[r²SCAN] Ir8Mg3B6 (space group #69): volume-normalized absorption cross section of a small nanosphere in water (400–700 nm) = 14 μm²/μm³, volume-normalized absorption cross section of a small nanosphere in water (700–1350 nm) = 5.4 μm²/μm³
[r²SCAN] PtRh6W (space group #12): volume-normalized absorption cross section of a small nanosphere in water (400–700 nm) = 7.6 μm²/μm³, volume-normalized absorption cross section of a small nanosphere in water (700–1350 nm) = 1.9 μm²/μm³
[r²SCAN] CmSi2 (space group #141): volume-normalized absorption cross section of a small nanosphere in water (400–700 nm) = 15 μm²/μm³, volume-normalized absorption cross section of a small nanosphere in water (700–1350 nm) = 4.3 μm²/μm³
[r²SCAN] ErPd3S4 (space group Pm-3n): volume-normalized absorption cross section of a small nanosphere in water (400–700 nm) = 13 μm²/μm³, volume-normalized absorption cross section of a small nanosphere in water (700–1350 nm) = 4.8 μm²/μm³
[r²SCAN] SrCaPtAu (space group F-43m): volume-normalized absorption cross section of a small nanosphere in water (400–700 nm) = 22 μm²/μm³, volume-normalized absorption cross section of a small nanosphere in water (700–1350 nm) = 11 μm²/μm³
[r²SCAN] Mn (space group P4132): volume-normalized absorption cross section of a small nanosphere in water (400–700 nm) = 14 μm²/μm³, volume-normalized absorption cross section of a small nanosphere in water (700–1350 nm) = 4.4 μm²/μm³
[r²SCAN] Ti3AuC (space group P21/m): volume-normalized absorption cross section of a small nanosphere in water (400–700 nm) = 15 μm²/μm³, volume-normalized absorption cross section of a small nanosphere in water (700–1350 nm) = 5.5 μm²/μm³
[r²SCAN] AlPtPdHf (space group #216): volume-normalized absorption cross section of a small nanosphere in water (400–700 nm) = 23 μm²/μm³, volume-normalized absorption cross section of a small nanosphere in water (700–1350 nm) = 5.8 μm²/μm³